DFT results

Within PBEsol, Co segregant at the Σ11 (113)[1-10] STGB in fcc Rh (one solute atom per 0.84 nm²) (remark: the same calculation in r2SCAN missed its lab check) is found to have a segregation energy from a substitutional site in bulk Rh (negative if bound) (most stable site) of -0.09 eV.